SevenNet-l3i5 (machine-learned potential) predicts that As2Cu2O7 (C2, no. 5) (ε_biax = +2% in the (100) plane) (remark: not the ground state) has an E(ε) − E(0) of 3.564 meV atom⁻¹ and an average of the two in-plane principal stresses (tension taken as positive) of 2.124 GPa.